- Si-Si oxidation by H2SO5(aq) at SiF2-Si (edge of H-passivated Si10 cage, Si(100) cluster model), 3 additional explicit water molecules, 1 M preassociated etchant, stepwise oxidation: r2SCAN-D4/SMD//B3LYP-D4 (remark: this method missed its lab check) largest free energy barrier at 25 °C measured from the reactants or any preceding minimum 69.1 kJ/mol, log10 of the Eyring rate constant per bond (s⁻¹) at 25 °C and 1 M preassociated etchant 0.7
- cleavage of the Si–Si bond in the Si cluster model SiF3-SiH(SiH3)2 by HF in water, 1 M etchant, 3 more waters treated explicitly, associative channel: LC-ωPBE-D3(BJ)/SMD//B3LYP-D4 (remark: this method missed its lab check; B3LYP-D4 and ωB97M-V disagree, so the saddle may be misplaced; a lower path may exist) largest free energy barrier at 25 °C measured from the reactants or any preceding minimum 105.5 kJ/mol, log10 of the per-bond transition state theory rate in s⁻¹ at 25 °C in 1 M etchant -5.7
- the aqueous cleavage of the Si-O bond of Si(OSiH3)2(OH)-OH (a cluster model of SiO2) by water (helped by H3PO4), 3 further explicit waters, etchant at 1 mol/L, an alternative to the lowest path found, associative path: r2SCAN-D4/SMD//B3LYP-D4 (remark: this method missed its lab check) largest free energy barrier at 25 °C measured from the reactants or any preceding minimum 73.9 kJ/mol
- water attack on SiH2(OH)-H with Si–H bond rupture in aqueous media, microsolvated by 3 additional waters, in pure water, associative channel: LC-ωPBE-D3(BJ)/SMD//B3LYP-D4 (remark: this method missed its lab check) largest free energy barrier at 25 °C measured from the reactants or any preceding minimum 108.6 kJ/mol, log10(k_Eyring/s⁻¹) per bond at 25 °C in pure water -6.2
- aqueous Ge(OH)F2-SiH3 + HF2⁻ reaction (Ge–Si cleavage, SiGe cluster model), associative alternative to the lowest reaction path identified, at 1 M etchant with 3 more explicit waters: LC-ωPBE-D3(BJ)/SMD//B3LYP-D4 (remark: this method missed its lab check; rough, as a constrained structure stands in for a saddle; ωB97M-V's barriers for Ge and SiGe are far above those from measured etch rates) largest free energy barrier at 25 °C measured from the reactants or any preceding minimum 175.0 kJ/mol
- rupture of the Si–N linkage upon HF2⁻ attack on Si(NH2)3–NH2 (a molecular model of silicon nitride) in aqueous media, no further explicit solvent waters, etchant at 1 M, associative alternative path, not the lowest located: PBE0-D3(BJ)/SMD//B3LYP-D4 (remark: this method missed its lab check; with so few waters the barrier may be far off; ωB97M-V's Si-N barriers are far below those from measured etch rates) largest free energy barrier at 25 °C measured from the reactants or any preceding minimum 73.8 kJ/mol
- the aqueous oxidation of the Si-Ge bond of Si(GeH3)(OH)F-GeH3 (a cluster model of SiGe) by peracetic acid, 3 further explicit waters, etchant at 1 mol/L, an alternative to the lowest path found, multistep oxidation: ωB97M-V/SMD//B3LYP-D4 (remark: this method missed its lab check; ωB97M-V's barriers for Ge and SiGe are far above those from measured etch rates) largest free energy barrier at 25 °C measured from the reactants or any preceding minimum 71.4 kJ/mol
- HF2⁻-mediated Si–O bond scission in aqueous Si(C2H5)(CH3)2-OSiH3 (a molecular model of a silylated oxide or low-dielectric-constant film), 1 M etchant, 3 more waters treated explicitly, associative channel: LC-ωPBE-D3(BJ)/SMD//B3LYP-D4 (remark: this method missed its lab check) largest free energy barrier at 25 °C measured from the reactants or any preceding minimum 95.6 kJ/mol, log10 of the per-bond transition state theory rate in s⁻¹ at 25 °C in 1 M etchant -3.9